Simulation summary

Ba2CuAuAs2 (space group P-6m2) by r²SCAN+rVV10 → nearest neighbours (Au–As) 2.57 Å, nearest neighbours (Cu–As) 2.57 Å, nearest neighbours (Ba–Cu) 3.41 Å
Ga4SnS7 (space group Pmn21) by r²SCAN → nearest neighbours (Ga–S) 2.21 Å, nearest neighbours (Sn–S) 2.66 Å
Na5Sr3 (space group P4/mmm) by r²SCAN → states at the Fermi level 0.78 per eV per atom
CuNaO4Pb (space group Imma, no. 74) by r²SCAN + spin-orbit coupling → r2SCAN gap with the coupling 0.36 eV